First-principles data

Q: What does MACE-MPA-0 (machine-learned potential) give for Ni2Pd4Ge3 in Amm2?
A: The ΔHf is -0.39 eV per atom.

Q: What does r2SCAN give for Ga2AlN2As in Imm2?
A: The ΔHf is -0.47 eV per atom.

Task: estimate the r2SCAN result for HfCl2Br2 in P2/c, monoclinic (remark: doubtful: it includes the strain energy of another functional's geometry).
Answer: ΔHf -1.93 eV per atom

Q: What does r2SCAN give for Ni3Fe2 in C2/m, monoclinic?
A: The ΔHf is -0.07 eV per atom.